First-principles data

r2SCAN+rVV10 predicts that ordered ZnSnAs₁.₅P₀.₅ (1 0 0) (space group C2) (remark: may be polar) has a surface energy of 1.09 J/m².
r²SCAN gives BaLa₂S₄ (1 1 0) (space group I-42d) a surface energy of 0.71 J/m².
r²SCAN predicts that the (10-12) surface of DyCuSi (space group P63/mmc) has a surface energy of 1.39 J/m².
r2SCAN+rVV10 predicts that the (001) surface of Cs6Ta5ReOCl2F32 (space group P1) has a surface energy of 0.16 J/m².
GGA-PBEsol predicts that DyPdAgZn (1 0 0) (space group F-43m) has a surface energy of 1.18 J/m².
r²SCAN gives NaSrCaGeN₃ (0 1 1) (space group C2/m) a surface energy of 0.93 J/m².
r²SCAN gives the (110) surface of Ni4Pt (space group I4/m) a surface energy of 2.47 J/m².
r2SCAN+rVV10 predicts that Ag₂Hg₂GaAsSe₆ (1 0 0) (space group Cm) has a surface energy of 0.36 J/m².
r2SCAN+rVV10 gives In₄BiTe₂ (3 1 0) (space group I4₁/amd) a surface energy of 0.37 J/m².
r2SCAN+rVV10 predicts that Ga₄(O₂)F₁₀ (1 1 -1) (space group C2/m) (remark: may be polar) has a surface energy of 0.89 J/m².
r2SCAN+rVV10 predicts that ordered NaSn₀.₅Ge₀.₅Br₃ (2-1-16) (space group R3) has a surface energy of 0.20 J/m².
r²SCAN gives ScAlTeO₆ (03-32) (space group P321) a surface energy of 1.52 J/m².
r²SCAN gives Y₃MgN (2 1 1) (space group Pm-3m) a surface energy of 1.34 J/m².
r2SCAN+rVV10 gives Hf₄GeN₃ (10-11) (space group P6₃/mmc) a surface energy of 2.25 J/m².
r²SCAN gives BP₇O₁₀N₆ (1 -1 1) (space group P1) a surface energy of 1.20 J/m².
r²SCAN gives the (10-1) surface of Mg4Ni6Ge2O12(AsO4) (space group Cm) a surface energy of 1.09 J/m².